DFT results

GaS, sheet, bilayer, one layer rotated by 180°, S directly above Ga; SCAN; valence band maximum below the vacuum level 6.19 eV
BiSbSeTe2, sheet, two layers, parallel, Te over Se; SevenNet-l3i5+D3(BJ) (machine-learned potential); interlayer binding energy of the bilayer 0.413 J m⁻²
M-type LuTaO4 (C2/c); SCAN; hole conductivity effective mass (directional harmonic mean) 1.892 mₑ
GeIr₂Ni₂Si₃ (#6); PBEsol; formation energy from the elements -0.60 eV per atom